DFT results

BiCs₃PtSr (010) surface (Pmn2₁) / r2SCAN / E_surf 0.2 J/m^2
CuNiO₆Ru₂ (R3) / r2SCAN+U / enthalpy of formation -1.1 eV/atom
B₄Ir₈Mn₃Pt (R3m) / r2SCAN / net magnetic moment μ 0.0 Bohr magnetons per atom
AlN₄TaTi (Pmma) / r2SCAN / volume per atom 11 A^3/atom
C₉Co₄Nb₈ (C2/m) / PBEsol / shear modulus 149 GPa / E-modulus 374 GPa
AlScSe₅Zr (Pnma) / r2SCAN+rVV10 / enthalpy of formation -1.5 eV/atom
Bi₄F₃IOTe₃ (R3̄m) / r2SCAN+rVV10 / enthalpy of formation -1.2 eV/atom
Ge₃Zr₅ (P6₃/mcm) / r2SCAN / computed band-gap energy 0.0 eV; vs observed: band gap 0 eV (metallic, no gap)
polylithionite-1M (AlF₂KLi₂O₁₀Si₄) (C2) / r2SCAN+rVV10 / net magnetic moment μ 0.0 Bohr magnetons per atom
Ba₂O₇Sb₂ (Imma) / r2SCAN / incompressibility 139 GPa
MoSi₃ (P4₂/mnm) / r2SCAN / volume per atom 17 A^3/atom
AgGeRu₂ (Amm2) / r2SCAN / enthalpy of formation 0.0 eV/atom
GeO₆Tc₂ (0001) surface (P3̄1m) / r2SCAN / E_surf 1.3 J/m^2
AgAu5Se3 (P21/m) / r2SCAN+rVV10 / crystallographic density Dx 11.50 g/cc / signed distance to the hull of all other phases (positive above) 37 meV atom⁻¹ / energy of cohesion 3.42 eV/atom / DOS at EF 0.13 per eV per atom
Cu₂O₂Sr (I4₁/amd) / r2SCAN / crystallographic density Dx 5.62 g/cc / energy of cohesion 4.58 eV/atom; vs observed: density 5.51 g/cm³ (single crystal, direct density measurement)
As₃O₁₂Rb₃Y₂ (C2), without spin polarization / r2SCAN / enthalpy of formation -2.3 eV/atom
BaCo₄Pt₂ (C2/m) / r2SCAN (remark: the magnetic order is undecided) / largest local moment 1.99 μ_B / saturation magnetic polarisation Js 0.70 T / unsigned degree of spin polarisation at EF 56 % / energy gain of the FM state over the most stable alternative spin configuration 0.0 meV per magnetic atom
LiMgMoN₃ (Cc) / HSE06 / computed direct gap Eg^dir 3.32 eV
Mn4Si3 (P-31m) / r2SCAN / enthalpy of formation -0.3 eV/atom
NbWMn4 (P63mc) / r2SCAN / enthalpy of formation 0.0 eV/atom
LiRh2Ga (Fm-3m) / PBEsol / incompressibility 173 GPa
Co₂GeTe₅ (Pnma) / r2SCAN+rVV10 / volume per atom 25 A^3/atom
GaMg₃N₃ (001) surface (Cc) / r2SCAN (remark: may be polar) / E_surf 1.1 J/m^2
As₂TeZr₂ (P4/nmm) / r2SCAN+rVV10 / net magnetic moment μ 0.0 Bohr magnetons per atom